Within r2SCAN, Sr₂RuTaO₆ (P4/mmm) is found to have a formation energy of -2.75 eV per atom. GaYN₂ (P3m1) was studied in PET-OMAD-S (machine-learned potential), where its formation energy equals -0.95 eV per atom. Within PBE, Tb₂Co₁₄Al₃ (R3̄m) is found to have a formation energy of -0.20 eV per atom. Within PBEsol, V₃Nb₃Si₂ (R32) is found to have a formation energy of -0.42 eV per atom.